| Formula | Symmetry | System | Method | Remark | ¹²¹Sb HFC tensor principal value closest to zero [MHz] | Antimony-121 hyperfine interaction tensor eigenvalue of second-largest magnitude [MHz] | Largest-magnitude principal value of the ¹²¹Sb hyperfine tensor [MHz] |
|---|---|---|---|---|---|---|---|
| zinc-blende GaP | F-43m | Sb on Ga's site, charge -1, spin 1/2, about C3v symmetry, nucleus: Sb with 3 P at 2.59 Å, part of the defect and with the most spin | DFT-HSE06 | the isotropic part lacks core polarization | 2320 | 2320 | 3099 |
| rutile SnO2 | - | In_Sn–Sb_Sn complex, charge +1, spin 1/2, about Cs symmetry, nucleus: Sb with 6 O at 1.96 to 2.01 Å, part of the defect, 5.08 Å from the atom with the most spin | DFT-HSE06 | the isotropic part lacks core polarization | 0.13 | -0.25 | -0.34 |